Simulation summary

Experiment gives undoped MgTi2O5 (Cmcm) a band gap of 3.6 eV (298 K). HSE06 gives a C-for-O substitution (C_{O}) (next to 2 Mg and 2 Ti) in karrooite (magnesium dititanate) [#63] (1 in 30) a theoretical largest eigenvalue gap in the neighborhood of the Fermi level of 2.195 eV, a theoretical HOMO-LUMO energy gap ΔEHL of 2.195 eV, a net spin magnetisation per cell of 2 Bohr magnetons and a max. atomic spin moment ms of 1.119 Bohr magnetons.
HSE06 gives a neutral Li vacancy in Li2BaAs2 [I4/mmm] (45-atom cell) a theoretical largest eigenvalue gap in the neighborhood of the Fermi level of 0.642 eV and a theoretical HOMO-LUMO energy gap ΔEHL of 0.000 eV.